hexagonal germanium oxide, selenium atom occupying an oxygen lattice site; DD-RSH-CAM (remark: this charge state isn't settled); shortest Se–Ge bond length, q = +1 2.34 Å; Se displacement from the ideal lattice site, charge state +1 0.70 Å; shortest Se–Ge bond length, q = 0 2.24 Å; Se displacement from the ideal lattice site, charge state 0 0.73 Å